Calculated properties

Within PW91, a two-dimensional (2D) nanosheet of VPtS₂Se₂ is found to have a mean density of states in a window of roughly ±0.2 eV centred on EF of 0.382 states/eV per atom, a spin polarization near EF of 78.38 % and a maximum spin magnetic moment on a single atom of 1.367 μ_B.
Within DFT (PBEsol), ordered In₀.₅Ga₀.₅N (space group No. 187) is found to have a mean density of states in a window of roughly ±0.2 eV centred on EF of 0.025 states/eV per atom.
Within DFT-LDA, θ-Ni₂Si is found to have a mean density of states in a window of roughly ±0.2 eV centred on EF of 0.575 states/eV per atom.
Within DFT-LDA, CSi₇ (space group No. 156) (at 3 GPa) is found to have a mean density of states in a window of roughly ±0.2 eV centred on EF of 0.106 states/eV per atom.
MnGa2SiO6 (space group P-6m2) was studied in TPSS, where its mean density of states in a window of roughly ±0.2 eV centred on EF equals 0.148 states/eV per atom, its spin polarization near EF equals 4.76 % and its maximum spin magnetic moment on a single atom equals 4.048 μ_B.
Within GFN1-xTB (tight binding), Ge₅C₃ (space group No. 160) (at 2 GPa) (remark: doubtful: it relaxed to a cell whose proportions differ from the given one's by over 8%) is found to have a mean density of states in a window of roughly ±0.2 eV centred on EF of 0.279 states/eV per atom.
Ni₂B (space group No. 140) (ε_biax = +1% in the (110) plane) was studied in DFT-LDA, where its mean density of states in a window of roughly ±0.2 eV centred on EF equals 0.622 states/eV per atom.
Within DFT (PBEsol), Ir₂PtPdSi₄ (space group No. 6) (ε_biax = -1.2% in the (001) plane) is found to have a mean density of states in a window of roughly ±0.2 eV centred on EF of 0.146 states/eV per atom, a strain energy of 4.901 meV/atom and a mean in-plane stress σ∥ (positive = tensile) of -4.588 GPa.
Within PW91, TiFe (space group Pm-3m) (at 8 GPa) (remark: doubtful) is found to have a mean density of states in a window of roughly ±0.2 eV centred on EF of 0.298 states/eV per atom.
Within DFT-LDA, ordered Mg₀.₅Zn₀.₅Li₃ (space group No. 123) (lattice parameters set to MgAg₆Zn values) is found to have a mean density of states in a window of roughly ±0.2 eV centred on EF of 0.407 states/eV per atom.
MnPTe3 (space group C2/m) was studied in SCAN, where its mean density of states in a window of roughly ±0.2 eV centred on EF equals 0.371 states/eV per atom and its maximum spin magnetic moment on a single atom equals 3.263 μ_B.
Co4BC (space group I422) was studied in WC, where its mean density of states in a window of roughly ±0.2 eV centred on EF equals 1.096 states/eV per atom, its spin polarization near EF equals -50.62 % and its maximum spin magnetic moment on a single atom equals 0.908 μ_B.
Pb2TiNbO6 (space group P4/mmm) (-3% uniaxial strain along [110]) was studied in DFT (PBEsol), where its mean density of states in a window of roughly ±0.2 eV centred on EF equals 0.233 states/eV per atom and its axial stress under uniaxial loading (tensile positive) equals -5.534 GPa.
NbMoSe₄ (space group No. 187) (ε_biax = +1.5% in the (0001) plane) was studied in GFN1-xTB (tight binding) (remark: doubtful: it relaxed to a cell whose proportions differ from the given one's by over 8%), where its mean density of states in a window of roughly ±0.2 eV centred on EF equals 0.829 states/eV per atom, its strain energy equals 3.816 meV/atom and its mean in-plane stress σ∥ (positive = tensile) equals 1.985 GPa.
L10 FeNi (space group P4/mmm) (at 1.5 GPa) was studied in r2SCAN meta-GGA, where its mean density of states in a window of roughly ±0.2 eV centred on EF equals 0.619 states/eV per atom, its avg. Fermi velocity vF equals 4.957 10⁵ m/s, its spin polarization near EF equals -52.17 % and its maximum spin magnetic moment on a single atom equals 2.944 μ_B. Experimentally, Fe0.5Ni0.5 (alloy, Fm-3m) at ambient pressure has an ordered moment of 2.6 μB (for Fe, neutron diffraction and magnetometry).
CsGaRe₂O₆ (space group No. 123) (under +3.38% shear between [100] and [001]) was studied in DFT (PBEsol), where its mean density of states in a window of roughly ±0.2 eV centred on EF equals 0.568 states/eV per atom, its strain energy equals 2.528 meV/atom and its shear stress σs equals 1.808 GPa.
NbWCO (space group Pmma) (on the lattice of NbWCN) was studied in DFT (PBEsol), where its mean density of states in a window of roughly ±0.2 eV centred on EF equals 0.474 states/eV per atom.
Within LDA+SOC, TiWN₂ (space group No. 187) (at 4 GPa) is found to have a mean density of states in a window of roughly ±0.2 eV centred on EF of 0.458 states/eV per atom and an avg. Fermi velocity vF of 2.269 10⁵ m/s.
Within DFT-LDA, ZrWC (space group No. 156) is found to have a mean density of states in a window of roughly ±0.2 eV centred on EF of 0.588 states/eV per atom and an avg. Fermi velocity vF of 2.051 10⁵ m/s.
Within DFT (PBEsol), LiCu (space group No. 221) (lattice parameters set to LiAu values) is found to have a mean density of states in a window of roughly ±0.2 eV centred on EF of 0.301 states/eV per atom and an avg. Fermi velocity vF of 8.361 10⁵ m/s.
Within DFT (PBE), Si₃Ge₂Sn (space group No. 156) is found to have a mean density of states in a window of roughly ±0.2 eV centred on EF of 0.078 states/eV per atom.
tetragonal Mo₂N (under uniaxial strain of +1.5% in the [100] direction) was studied in DFT (PBE), where its mean density of states in a window of roughly ±0.2 eV centred on EF equals 0.668 states/eV per atom.
Within DFT (PBEsol), Ge2SbAuTe5 (space group P3m1) is found to have a mean density of states in a window of roughly ±0.2 eV centred on EF of 0.610 states/eV per atom.
Within PBE+D3, a sheet of LaI2 (+0.8% biaxial strain in its plane) is found to have a mean density of states in a window of roughly ±0.2 eV centred on EF of 0.419 states/eV per atom, a strain energy of 1.294 meV/atom and a mean in-plane 2D stress (positive = tensile) of 0.518 N/m.
Within DFT (PBEsol), GeSiCSn (space group No. 156) is found to have a mean density of states in a window of roughly ±0.2 eV centred on EF of 0.216 states/eV per atom.
Within DFT-LDA, Hg (space group No. 191) (under uniaxial strain of +0.8% in the [0001] direction) (remark: doubtful) is found to have a mean density of states in a window of roughly ±0.2 eV centred on EF of 0.168 states/eV per atom.
PbSb (space group No. 187) was studied in TPSS, where its mean density of states in a window of roughly ±0.2 eV centred on EF equals 0.559 states/eV per atom and its avg. Fermi velocity vF equals 10.97 10⁵ m/s.
A two-dimensional (2D) nanosheet of NbSe₂ (strained +0.75% along both in-plane axes) was studied in WC, where its mean density of states in a window of roughly ±0.2 eV centred on EF equals 0.869 states/eV per atom.
Within DFT-LDA, 1T-TaS₂ is found to have a mean density of states in a window of roughly ±0.2 eV centred on EF of 0.448 states/eV per atom, an avg. Fermi velocity vF of 5.811 10⁵ m/s, a shear modulus (VRH average) of 46.45 GPa, a VRH-averaged elastic modulus E of 111.1 GPa, an elastic stiffness constant C11 of 195.2 GPa and an elastic stiffness constant C12 of 36.46 GPa.
Within DFT (PBE), NbN (space group No. 189) is found to have a mean density of states in a window of roughly ±0.2 eV centred on EF of 0.146 states/eV per atom.
Within DFT (PBE), Cr3Ge (space group Pm-3n) is found to have a mean density of states in a window of roughly ±0.2 eV centred on EF of 0.745 states/eV per atom.
Within PW91, MnFePt₆ (space group No. 225) (remark: doubtful) is found to have a mean density of states in a window of roughly ±0.2 eV centred on EF of 0.903 states/eV per atom.